When the etch step (*O)SiF3 + CF2(g) → SiF3-CF2-*O (CF2 inserting into the Si-O back bond; once the site has reacted with 2 HF) on α-cristobalite SiO2(101) surface with a coverage of 4.9 F/nm² (1.63 nm² slab model) is calculated with transition-state theory on RPBE//r²SCAN+rVV10 (remark: r2SCAN+rVV10 missed its lab check on barriers), the common logarithm of the rate in s⁻¹ per empty site for crossing the barrier from the gas at 1 Torr and 25 °C is -17.5, the common logarithm of the rate in s⁻¹ per empty site for crossing the barrier from the gas at 1 Torr and 250 °C is -9.9 and the common logarithm of the rate in s⁻¹ per empty site for crossing the barrier from the gas at 1 Torr and 600 °C is -5.6.
We ran transition-state theory on HSE06-D3(BJ)//r²SCAN+rVV10 on the etch step (*Si)2SiCl2 + HCl(g) → (*Si)SiCl3 + *SiH (HCl breaking the Si-Si back bond; once the site has reacted with 1 HCl) on (111) surface of silicon with one Cl atop every top-layer Si atom (A = 1.15 nm² per surface cell) (remark: r2SCAN+rVV10 missed its lab check on barriers; includes the strain of a crowded layer) and found that its log10 of the pseudo-first-order rate constant in s⁻¹ per free site, from the gas at 1 Torr and 25 °C is -41.9, its log10 of the pseudo-first-order rate constant in s⁻¹ per free site, from the gas at 1 Torr and 250 °C is -22.6, its log10 of the pseudo-first-order rate constant in s⁻¹ per free site, from the gas at 1 Torr and 600 °C is -12.2, its log10 of the rate coefficient in s⁻¹ for crossing the activation barrier from the adsorbed state, 25 °C is -35.8 and its log10 of the rate coefficient in s⁻¹ for crossing the activation barrier from the adsorbed state, 250 °C is -15.6.